crystal	symmetry	system	functional	result
hafnium niobium nitride (HfNb4N5)	I4/m	(100)-oriented surface, 14.1 Å slab	HSE06 hybrid DFT	calculated band gap 0.00 eV
manganese palladium oxide (MnPd2O6)	P-31m	-	r2SCAN+rVV10	lattice constant a 5.176 Å; lattice constant c 4.240 Å; density 6.141 g/cm³; mean distance to the nearest neighbour 1.939 Å; mean distance from Pd to its 6 nearest neighbours 2.005 Å